DFT results

B1 C4 Cu1 N4 (space group P-43m), substitutional cobalt on the boron site, on 1 of 4 sublattice sites; r²SCAN; net spin magnetic moment per cell 2 Bohr magnetons; largest on-site spin moment 1.199 Bohr magnetons
As1 Ga1 In2 P2 (space group I-4m2), (100) facet, 4.1 Å slab; PBEsol; specific surface energy 0.55 J/m2
Fe7Co5PdNi (space group P4mm); BLYP; average DOS within approximately ±0.4 eV of the Fermi level 0.973 states/eV per atom; near-E_F spin polarization -65.31 %; largest on-site spin moment 2.752 Bohr magnetons
Ba5 Bi1 Sn2 (space group I4/mcm), neutral missing bismuth atom, calculated in a cell of 32 atoms; r²SCAN; average outward movement of the atoms coordinating the defect site 0.099 angstrom; maximum host-atom displacement 0.309 angstrom
Si2 Zr3 (space group P4/mbm); PBEsol; computed E_g 0.00 eV
C3 N2 Zr6 (space group C2/m), (110) facet, 14.1 Å slab; r²SCAN+D3(BJ); work function φ 2.86 eV
Mg1 Pd3 Sc1 Y1 (space group I4/mmm); r²SCAN; theoretical density 7.158 g/cm3; mean nearest-neighbour distance 2.862 angstrom; lattice constant a 4.752 angstrom; c-axis lattice parameter 19.62 angstrom; mean Sc–neighbor distance (14 nearest neighbors) 3.101 angstrom; mean Y–neighbor distance (14 nearest neighbors) 3.105 angstrom
Ga5 O8 Zn1 (space group I-4m2); r²SCAN; average DOS within approximately ±0.4 eV of the Fermi level 0.079 states/eV per atom